First-principles data

ZnO(000-1)/Zn interface by r2SCAN with HSE06 band edges (remark: this method failed its lab check) → electron barrier height 0.04 eV, hole barrier height 2.46 eV
RuAl(110) in contact with BaF2(110) by r2SCAN+rVV10 with HSE06 band edges → electron barrier height 3.45 eV
CdZnTe2(001)/ScGa2 interface by r2SCAN with HSE06 band edges (remark: this method failed its lab check) → electron barrier height 0.48 eV, hole barrier height 0.99 eV
Co(10-10) (P63/mmc)/K2HgO2(001) (I4/mmm) interface by r2SCAN+rVV10 with HSE06 band edges (remark: this method failed a lab check: a barrier's change between two metals on one substrate) → electron barrier height 1.74 eV, hole barrier height 1.55 eV
Ge(001)/TiIr interface by r2SCAN with HSE06 band edges (remark: this method failed its lab check) → electron barrier height 0.46 eV, hole barrier height 0.19 eV
Si(110)/NiSi interface, with Pd segregation by r2SCAN with HSE06 band edges (remark: this method failed its lab check) → electron barrier height 0.55 eV, hole barrier height 0.57 eV
YRh2(110) (Fd-3m)/Sr3SiO(100) (Pnma) interface by r2SCAN+rVV10 with HSE06 band edges (remark: this method failed a lab check: a barrier's change between two metals on one substrate) → electron barrier height 0.64 eV, hole barrier height 0.04 eV
BaMoO3(110) (Pm-3m)/Ga2O3(100) (C2/m) interface by r2SCAN+rVV10 with HSE06 band edges (remark: this method failed a lab check: a barrier's change between two metals on one substrate) → electron barrier height 0.49 eV, hole barrier height 3.67 eV